Crystal	Space group	System	Functional	Result
VTaSi4	F222, no. 22	-	DFT-r2SCAN	average DOS within approximately ±0.4 eV of the Fermi level 0.343 states/eV per atom
CuAu I	-	(1 1 0) surface plane, 16.0 Å thick	EAM (force field)	surface formation energy 1.4 J m-2